Computed values

Within DFT-PBEsol, ordered CuIn$_{0.5}$Ga$_{0.5}$SeS (Fmm2) (-2.25% uniaxial strain along [010]) is found to have an average volume per atom of 20.8 Å3/atom.
Within r2SCAN+SOC, Mg$_4$RhNi (P4/mmm) is found to have an average volume per atom of 16.7 Å3/atom.